| formula | symmetry | functional | volume [Å³/atom] |
|---|---|---|---|
| GeLa3S2 | Immm, #71 | PBEsol | 26.2 |
| AuNi2Sn4 | C2/m, #12 | MACE-MPA-0 (machine-learned potential) | 20.5 |
| La3Pt4ZnCd3 | Cm | r²SCAN | 22.5 |
| Au6Ba2Sr | P6/mmm, #191 | r²SCAN | 27.5 |
| In3GaSb2Bi2 | C2 | PBEsol | 34.3 |
| Al2Ga2InSb5 | Cm, #8 | r²SCAN | 30.3 |
| Nb5Mo4Cu | P4/mmm | PBEsol | 16.0 |
| NbTa8 | I4/mmm, #139 | MACE-MPA-0 (machine-learned potential) | 18.3 |
| Be3CdS4 | P-43m, #215 | HSE06 | 16.8 |
| MoNi8V | P4/m, #83 | MACE-MPA-0 (machine-learned potential) | 11.5 |
| AlCu2GaO4 | P2/m, #10 | r²SCAN | 10.4 |
| Al4AuY2Zn | Pm, #6 | PBEsol | 18.8 |
| BiCs2I6In | R-3, #148 | PET-OMat-S (machine-learned potential) | 51.7 |
| Pt2AuZn7 | P3m1 | SevenNet-0 (machine-learned potential) | 17.0 |
| AlGaNi12Ti2 | I4/mmm, #139 | HSE06 | 11.2 |
| BiInTe2 | Cm, #8 | MACE-MPA-0 (machine-learned potential) | 35.8 |